First-principles data

Within DD-r²SCANH, a Pb-on-In substitution (Pb_{In}) (site 2 of 7) in In7GaSe6S2 (P3m1) (on 1 of 21 sublattice sites) is found to have a total spin magnetic moment of the cell of 1 μ_B and a highest spin moment of any atom of 0.164 μ_B.
Within PBEsol, MgCu4P2 (P4_2/mnm) is found to have a volume per atom of 13 Å3/atom.
Within r²SCAN, a neutral S-on-Te antisite (S_{Te}) (site 3 of 6) in Cd8SSeTe6 (R3m) (supercell size: 48 atoms) is found to have an avg. 1NN radial relaxation around the defect (+ outward, − inward) of -0.227 angstrom and a greatest distance moved by any host atom of 0.268 angstrom.
The (11-20) surface of CoPtNi2Si5 (P3m1) (3.7 Å film) was studied in r²SCAN+rVV10, where its magnetization M equals 0.2 Bohr magnetons per atom.
Within HSE06, MgGeSbAs (I2_12_12_1) is found to have an a-axis length of 6.103 angstrom, a b lattice parameter of 6.246 angstrom, a unit-cell edge length c of 11.65 angstrom, a ρ_calc of 4.392 g/cm^3, a mean nearest-neighbour distance of 2.552 angstrom and an average distance from Sb to its 4 nearest neighbors of 2.702 angstrom.
Within HSEsol, a P-on-Se substitution (P_{Se}) (site 3 of 4) in a sheet of VPtSe4 (dopant: P, 3.12%) is found to have an ionisation energy of 5.7 eV.
Cr3Ru (P4/mmm) was studied in r²SCAN (remark: doubtful), where its DOS within ~0.2 eV of EF equals 0.890 states/eV per atom, its Fermi-surface average of vF equals 2.153 10⁵ m/s, its spin polarization near EF equals 77.07 % and its highest spin moment of any atom equals 2.377 μ_B.
The (101) surface of MgSc3Ni2 (P4/mmm) (9.1 Å film) was studied in LDA (remark: doubtful: it includes the strain energy of another functional's geometry), where its E_surf equals 1.7 J/m².
Within LDA, Cr4GeSe8 (F-43m) is found to have a DOS within ~0.4 eV of EF of 0.347 states/eV per atom, a spin polarization near EF of 62.97 % and a highest spin moment of any atom of 3.077 μ_B.
The neutral Li interstitial (Li_{i}) in ordered GeS0.375Te0.625 (Cm) (supercell size: 32 atoms) was studied in PBEsol, where its greatest distance moved by any host atom equals 0.611 angstrom.
A neutral Al-on-Mn antisite (Al_{Mn}) in MnFe2Al (F-43m) (32-atom supercell, referenced to the pure elements) was studied in HSE06 (remark: doubtful: it includes the strain energy of another functional's geometry), where its formation enthalpy equals -0.4 eV.
A sheet of ordered Hf0.6Ti0.4Se2 (C2/m) (layer number N = 1) was studied in HSE06+D3, where its ionisation energy equals 5.8 eV.